At the GGA-PBE level, hexagonal Mn8Nd3Ge4 (P6_3mc) shows a lattice parameter a of 8.835 angstrom and a unit-cell parameter c of 7.514 angstrom.

According to RPBE, trigonal ordered Ge0.25Si0.75O2 (P3) has a calculated minimum direct energy gap of 4.467 eV.

At the PET-OMat-S (machine-learned potential) level, Li3Co2NiO6 (C2/m) shows a bulk elastic modulus of 122 GPa.

According to GGA-PBEsol, KMoS2 (P-1) (-1% uniaxial strain along [100]) has a strain energy of 0.939 meV per atom and a σ_uniaxial (tensile > 0) of -1.397 GPa.

At the GFN1-xTB (tight binding) level, GeBi4Te7 (P-3m1) shows a softest optical mode frequency at q = 0 (negative if unstable) of -152.4 cm⁻¹.

At the HSE06@PBE level, orthorhombic Al4PAs2Sb (Pmm2) (+2.4% uniaxial strain along [100]) shows a calculated band-gap energy of 1.41 eV.

At the PET-OMat-S (machine-learned potential) level, tetragonal PbSiS4 (I-4) (remark: doubtful: it relaxed to a cell whose proportions differ from the given one's by over 8%; without LO-TO splitting) shows a top zone-centre optical mode of 510 cm⁻¹.

At the GGA-PBEsol level, tetragonal germanium carbide (I-4m2) shows an E_form of 0.87 eV per atom.